Q: What does r2SCAN meta-GGA give for Sc3Os3Ge2Si (space group P-62m)?
A: The ΔE_f is -0.85 eV atom⁻¹.

Task: estimate the r2SCAN meta-GGA result for PbSrBa₂Te₂S₂ (space group P2/m, No. 10).
Answer: ΔE_f -1.76 eV atom⁻¹